First-principles data

DFT-PBEsol run on isolated Nb adatom at the B-type step (triangular microfacet) on Rh(111) (remark: the same calculation in r2SCAN+rVV10 missed its lab check on metal adatoms; one such structure, met by chance) finished: adsorption energy from the free atom, once it has entered or rearranged the surface = -8.637 eV
r2SCAN+rVV10 run on single Co atom adsorbed on Zn(0001) (remark: this method missed its lab check on metal adatoms; functionals disagree on its spin; one such structure, met by chance) finished: adsorption energy from the free atom, once it has entered or rearranged the surface = -2.938 eV
r2SCAN+rVV10 run on individual platinum atom adsorbed on the (110) surface of copper under an equibiaxial compressive strain of 3% (remark: this method missed its lab check on metal adatoms; one such structure, met by chance) finished: adsorption energy from the free atom, once it has entered or rearranged the surface = -5.936 eV